Computed values

Ir2Si (space group Pnma), As substituting for Si, 1 in 8 / GGA-PBEsol / substitutional energy: 2.0 eV
Ag3BiTe4 (space group C2/m), P substituting for Te (next to 4 Ag and 2 Bi), 1 in 12 / MACE-MPA-0 (machine-learned potential) / substitutional energy: 1.0 eV